In<sub>2</sub>S<sub>3</sub> monolayer (α-In<sub>2</sub>Se<sub>3</sub> prototype), in a form with sixfold metals and the middle anion centred (AbCaB), on the polar form's lattice by HSE06 on r2SCAN+rVV10 geometries (remark: not checked against measurements) => ΔE relative to the polar phase 130.22 meV per 5-atom cell
an α-In2Se3-type monolayer of Ga2Se3, at +4% biaxial strain, in a form that is polar, but stacked as AbBaC, on the polar form's lattice by PBEsol (remark: not checked against measurements) => ΔE relative to the polar phase 3.77 meV per 5-atom cell
α-In<sub>2</sub>Se<sub>3</sub> monolayer, at -1% biaxial strain, in a form with sixfold metals and the middle anion moved towards a lower metal, on the polar form's lattice by PBEsol (remark: not checked against measurements) => ΔE relative to the polar phase -23.99 meV per 5-atom cell
an α-In2Se3-type monolayer of Ga2S3, at +1% biaxial strain, in a form with sixfold metals and the middle anion centred (AbCaB), on the polar form's lattice by r2SCAN+rVV10 (remark: not checked against measurements) => ΔE relative to the polar phase 485.25 meV per 5-atom cell